Simulation summary

Task: estimate the HSE06 ΔSCF on r2SCAN+rVV10 geometries result for an O atom (in C5H2F6O2; bonded to C, and to Si of the surface; accepting an H bond from O) of reacted hexafluoroacetylacetone (enol) (turned into C6H5F6O2 (with CH3 from the slab, on Si)) on (101) face of alpha-cristobalite SiO$_{2}$ with 2.4 O-bound trimethylsilyl groups and 2.4 OH groups per square nanometre (at a coverage of 0.61/nm²) (remark: its lab check passed, but had no case like this; one of several forms of this termination; other products may be lower).
Answer: O 1s binding energy (referenced to the vacuum level of the adsorbate-free surface, calibrated to one measured line) 537.34 eV and O 1s binding energy shift relative to the substrate peak 0.12 eV

Q: What does HSE06 ΔSCF on r2SCAN+rVV10 geometries give for an O atom (bonded to C, and to Hf of the surface) of intact adsorbed tBuCOOH on HfO$_{2}$($\bar{1}$11) (monoclinic, hydroxylated, 2.3 terminal OH nm⁻² + 2.3 bridging OH nm⁻²) (at a coverage of 0.76/nm²) (remark: its lab check passed, but had no case like this; at best metastable, as a reacted form is lower)?
A: The O 1s binding energy (referenced to the vacuum level of the adsorbate-free surface, calibrated to one measured line) is 537.25 eV and the O 1s binding energy shift relative to the substrate peak is 2.06 eV.

Task: estimate the PBEsol ΔSCF on r2SCAN+rVV10 geometries result for a surface O atom (bonded to H and Al, and to Ge of the adsorbate; donating an H bond to O; 0.2 Å above the adsorbate-free surface's top heavy atom) beside intact adsorbed GeF4 on hydroxylated α-Al$_{2}$O$_{3}$(0001) (15.3 bridging OH/nm²) (at a coverage of 0.73/nm²) (remark: its lab check passed, but had no case like this).
Answer: O 1s binding energy (referenced to the vacuum level of the adsorbate-free surface, calibrated to one measured line) 537.16 eV and O 1s binding energy shift relative to the substrate peak 2.82 eV